Calculated properties

Calculations on MnRu3Al2 [P4/mmm, no. 123] (cell parameters taken from MnCo3Al2) with OFR2 yield a theoretical band gap of 0.00 eV. With DFT (PBEsol), we obtain for Co7Al [Fm-3m, no. 225] (+0.75% equibiaxial strain in (001)) a density of 8.566 g/cm³, a mean distance to the nearest neighbour of 2.463 Å, a shortest distance from Al to its first shell of neighbours of 2.463 Å, a longest distance from Al to its first shell of neighbours of 2.484 Å and a strain normal to the (001) plane of -0.967 %. With hybrid DFT (HSE06), we obtain for cesium vanadium trichloride [P63/mmc, no. 194] a net moment of 0.40 μB/atom. With PET-OMAD-S (machine-learned potential), we obtain for Ti4P5 [I4/m, no. 87] a shear modulus (Hill average) of 56.49 GPa, a Young's modulus (Hill average) of 138.8 GPa, an elastic constant C11 of 181.4 GPa, an elastic constant C12 of 32.58 GPa, an elastic constant C13 of 16.64 GPa and an elastic constant C33 of 281.0 GPa.